Calculated properties

r²SCAN+rVV10 predicts that boron-doped wurtzite AlN (20.8% of cation sites) (stress-free, one quasi-random Al38B10N48 cell, lowest unconstrained path found for polarization reversal in 48 formula units) has a volume per cation at the transition state of 19.08 Å3, a c/a ratio at the transition state of 1.629 and a calculated band-gap energy (at the transition state) of 4.58 eV.
harmonic transition-state theory on RPBE//rev-vdW-DF2 predicts that the reaction CH3O* → HCHO* + H* on Mo(110) has a log₁₀ of the forward rate constant kf (s⁻¹) at 200 °C of 4.0, a log₁₀ of the forward rate constant kf (s⁻¹) at 300 °C of 5.6, a log₁₀ of the forward rate constant kf (s⁻¹) at 400 °C of 6.6 and a log10 kb (s⁻¹ per site, unit coverages) at 300 °C of 3.9.